First-principles data

* trigonal Ba₃Mg₂Cu₂As₄ (barium magnesium copper arsenide) (P3̄m1): r²SCAN lowest zone-centre optic mode frequency (negative when imaginary) 47.52 cm⁻¹
* tetragonal WMn₂Pt intermetallic (P4/mmm): PBEsol+DMFT maximum long-time d-shell magnetic moment in the paramagnetic phase 1.009 μB, largest instantaneous d-shell moment m_inst 2.218 μB, m*/m_band 2.257
* hexagonal Zr₂TiC (zirconium titanium carbide) (P6̄m2): r²SCAN a-axis length 3.182 Å, c 15.72 Å, calculated density 5.840 g cm⁻³, ⟨dNN⟩ 2.438 Å
* CoAgInSe3 (Cm): r²SCAN (remark: not the ground state) computed bandgap energy 0.48 eV
* rhombohedral CaNi₄O₈ (calcium nickel oxide) (R3̄m): SevenNet-l3i5 (machine-learned potential) volume per atom 12.2 Å3/atom
* RhCu2Al (P4/mmm): vdW-DF heat of formation -0.43 eV atom⁻¹
* hexagonal CHfSbZr (P6̄m2): PBEsol lowest zone-centre optic mode frequency (negative when imaginary) 66.67 cm⁻¹, phonon contribution to the basal-plane electrical resistivity at 300 K 18.17 uOhm cm, ρph(300 K) along c 34.74 uOhm cm, electron-phonon mass enhancement parameter λ 0.484, electronic MFP λe (T = 300 K) 6.080 nm
* delafossite AgAlO₂ (R3̄m): PBEsol on HSE06 bands with spin–orbit coupling μn (directional avg., T = 300 K) 102.9 cm² V⁻¹ s⁻¹, basal-plane electron mobility at 300 K 61.51 cm² V⁻¹ s⁻¹, c-axis electron mobility μn (300 K) 185.8 cm² V⁻¹ s⁻¹, μe along the stress axis at 300 K 61.51 cm² V⁻¹ s⁻¹, μn (⊥ stress, avg., 300 K) 123.6 cm² V⁻¹ s⁻¹, directionally averaged hole mobility at 300 K 15.78 cm² V⁻¹ s⁻¹